Computed values

Cs4La3PaSe8 (space group R-3m) by r2SCAN+rVV10 -> average volume of cesium atoms by Bader partitioning 38.8 Å³, average volume of lanthanum atoms by Bader partitioning 22.8 Å³, average volume of protactinium atoms by Bader partitioning 23.1 Å³, average volume of selenium atoms by Bader partitioning 39.3 Å³
CuAu2Zn (space group I-4m2) by DFT-r2SCAN -> magnitude of e²qQ/h at the Zn site 1.32 MHz, highest Zn NQR frequency 0.397 MHz
Sc3Zr2S8 (space group C2/m) by DFT-r2SCAN -> lightness (L*) 62, a* (CIELAB colour) -4, b* (CIELAB color) -5, chroma (C*_ab) 6
tetragonal LiMnO2 (space group I41/amd) by r2SCAN+U -> spacing between the uppermost valence band and the next one of like spin 0.06 eV
CeTe (space group Fm-3m) by r2SCAN+rVV10 -> ω_p 4.17 eV, √⟨v_F²⟩ 4.72 ×10⁵ m/s, λ × ρ_0 15.0 ×10⁻¹⁶ Ω m², current spin polarization -25 %
Cu2Au2Se7 (space group P-1) by r2SCAN+rVV10 -> single-crystal elastic constant C24 -3.5 GPa, single-crystal elastic constant C25 -2.3 GPa, single-crystal elastic constant C26 13.9 GPa, single-crystal elastic constant C34 0.2 GPa, single-crystal elastic constant C35 -6.8 GPa, single-crystal elastic constant C36 2.1 GPa
Tl2PaSn2S6 (space group C2/m) by r2SCAN+rVV10 -> S-3p N(E_F) per eV per S atom 0.34
LaMg5Ni (space group Cmcm) by DFT-r2SCAN -> lanthanum 5d occupation number per atom 3.2, occupied La 5d band center relative to the Fermi level -1.68 eV, lanthanum 4f occupation number per atom 0.2, occupied La 4f band center relative to the Fermi level -1.22 eV, nickel 3d occupation number per atom 9.0, occupied Ni 3d band center relative to the Fermi level -1.64 eV
CeMg (space group P4/mmm) by DFT-r2SCAN -> shortest Ce–Mg bond length 3.39 Å
Zr2TaC3 (space group I4/mmm) by DFT-r2SCAN -> magnitude of e²qQ/h at the Ta site 1609 MHz, highest Ta NQR frequency 345 MHz
SiP2O7 (space group P63/m) by DFT-r2SCAN -> V_zz(Si) 0.175 ×10²¹ V/m², η_Q(Si) 0.00, V_zz(P) 4.39 ×10²¹ V/m², η_Q(P) 0.00
PtGeBi (space group P213) by DFT-r2SCAN -> reflectivity at 450 nm 65 %, reflectivity at 550 nm 60 %, reflectivity at 633 nm 60 %, reflectivity at 650 nm 60 %